First-principles data

According to PW91, trigonal PtCuAl3 (P3m1, #156) has a computed electronic band gap of 0.00 eV.